1. elementary step CH2N* → CH2* + N* on the Al/Cu-terminated θ-CuAl2(101) surface: RPBE//rev-vdW-DF2 (remark: not checked against measurements; the surface itself rearranges) reaction energy E_rxn, non-interacting separate adsorbates -0.44 eV
2. bare α-quartz SiO2(0001), closed by siloxane bridges, etch step (*O)4Si + HF(g) → (*O)3SiF + *OH (HF breaking the Si-O back bond), 1.44 nm² cell: HSE06-D3(BJ)//r2SCAN+rVV10 (remark: not checked against measurements) product energy relative to the isolated reactants, at the most favourable site found -0.99 eV
3. dissociation of adsorbed SiH2OC(CH3)(CHC(CH3)(O)) into acac* and SiH2* on Ir(100), acac: acetylacetonate: rev-vdW-DF2 (remark: not checked against measurements) reaction energy E_rxn, non-interacting separate adsorbates 0.02 eV
4. the reaction Ru(CH3NC(CH3)NCH2)(Me-amd)* → Ru(Me-amd)* + CH3NC(CH3)NCH2* on Al/Ru-terminated RuAl(110), Me-amd: N,N'-dimethylacetamidinate: r2SCAN+rVV10//rev-vdW-DF2 (remark: this method puts whole depositions too far uphill; the slab's lower magnetic state isn't used) reaction energy E_rxn, non-interacting separate adsorbates 0.35 eV
5. reaction Ru(CH3C(CH2)CC(CH2)CH3)(dmpd)* → Ru(dmpd)* + CH3C(CH2)CC(CH2)CH3* on Ru(10-11), dmpd: 2,4-dimethylpentadienyl: optB88-vdW//rev-vdW-DF2 (remark: this method puts whole depositions too far uphill; close to its periodic image, so may depend on the cell's size) reaction energy E_rxn, non-interacting separate adsorbates -0.73 eV
6. amorphous Si2N2O surface bearing 1.7 NH2 groups, 3.4 OH groups and 3.4 NH groups per square nanometer, etch step (*NH)(*O)Si(OH)2 + H2O(g) + H2O(g) → (*NH)Si(OH)3 + *OH + H2O(g) (H2O breaking the Si-O back bond, with a second H2O as the proton's relay; once the site has reacted with 1 H2O), at the Si that starts bonded to O at 1.62, O at 1.63, O at 1.66 and N at 1.71 Å, whose 1.66 Å bond breaks, 1.18 nm² cell: rev-vdW-DF2//r2SCAN+rVV10 (remark: not checked against measurements; its edge-sharing tetrahedra may be unusually reactive; one patch of a glass that a learned potential made; one site of one small amorphous model; the surface is metastable, as it has a lower form) reaction energy ΔEr (free reactants → free products) 0.33 eV, reaction energy from separated reactants to adsorbed products -0.28 eV
7. CH3CH(CH3)CH3(ads) → CH3CH(CH2)CH3(ads) + H(ads) on Al-terminated Ni2Al3(10-11): r2SCAN+rVV10//rev-vdW-DF2 (remark: not checked against measurements) reaction energy E_rxn, non-interacting separate adsorbates -0.43 eV
8. CH3CH2I(a) → CH3CHI(a) + H(a) on the Mo(110) surface with a preadsorbed bromine density of 5.3 atoms/nm², 1.12 nm² cell: RPBE//rev-vdW-DF2 (remark: not checked against measurements; an adsorbed state may be short-lived) reaction energy E_rxn, non-interacting separate adsorbates 1.85 eV
9. hydroxylated α-Al2O3(0001) surface with 15.3 nm⁻² of bridging OH, reaction O-H* + O-In(OH)2* → (O)2In(OH)* + H2O (condensation; following O-H* + InMe3 → O-InMe2* + CH4 and then O-InMe2* + H2O → O-InMe(OH)* + CH4 and then O-InMe(OH)* + H2O → O-In(OH)2* + CH4; the grafted In is bonded to one O and two OH of the surface), 1.37 nm² cell: r2SCAN+rVV10 (remark: not checked against measurements) energy of reaction including desorption of the gaseous product 1.43 eV, reaction energy to the separated products, at the best site found 0.99 eV, reaction energy to the bound products, pre-desorption 0.64 eV, desorption energy of the gaseous byproduct 0.79 eV
10. splitting of surface-bound SiCl3OC(CH3)(CHC(CH3)(O)) into acac* and SiCl3* on the Co/Si-terminated (110) facet of CoSi2, acac: acetylacetonate: rev-vdW-DF2 (remark: not checked against measurements; a lower, chelated state may have been missed) reaction energy E_rxn, non-interacting separate adsorbates -0.58 eV
11. CH3CH2OH* → CH3CHOH* + H* on Pt(111): rev-vdW-DF2 (remark: not checked against measurements) reaction energy E_rxn, non-interacting separate adsorbates -0.29 eV
12. reaction Hf(MeCp)2* → Hf(MeCp)* + (MeCp)* on Si-terminated HfSi(210) (axes b < c < a): r2SCAN+rVV10//rev-vdW-DF2 (remark: this method puts whole depositions too far uphill) reaction energy E_rxn, non-interacting separate adsorbates -0.01 eV